First-principles data

r2SCAN+rVV10 predicts that initially bare a-InGaZnO4 with 6.0 HCl adsorbed per nm² (surface unit cell of 1.16 nm²) (remark: a rebuilt layer, which a real surface needn't reach; from a provisional projection; one patch of a glass that a learned potential made) has a mean ICOHP of the intact back bonds to Ga, In, Zn before the modification (surface O bonded to 1 H of the added atoms) of -5.24 eV and a mean ICOHP of the intact back bonds to Ga, In, Zn after the modification (surface O bonded to 1 H of the added atoms) of -4.00 eV.